First-principles data

| Compound | Symmetry | Case | Theory | Remark | Result |
|---|---|---|---|---|---|
| wolframite InTaO4 | P2/c | Zn substituting for In, 25% Zn | DD-RSH-CAM | doubtful: the run may have ended in a false, metastable or unconverged electronic or spin state | calculated largest spacing between adjacent energy levels near the Fermi level 5.274 eV; calculated energy of the lowest unoccupied state relative to the highest occupied state 0.000 eV |
| Ru2IrCo | #187 | - | DFT (PBEsol) | - | a-axis length 2.669 angstrom; c 16.66 angstrom |
| Rb2CrF5 | #123 | - | BEEF-vdW | - | calculated largest spacing between adjacent energy levels near the Fermi level 1.740 eV; calculated energy of the lowest unoccupied state relative to the highest occupied state 1.740 eV |
| Ta5Mo3 | #25 | substitutional niobium impurity at the molybdenum site (Nb_Mo) (next to 2 Mo and 6 Ta), 1 in 12 | r2SCAN meta-GGA | - | a-axis length 3.221 angstrom; unit-cell parameter b 6.471 angstrom; c 6.562 angstrom; average of the 8 shortest interatomic distances from the doping site 2.805 angstrom; lattice volume change on a per-atom basis 0.482 % |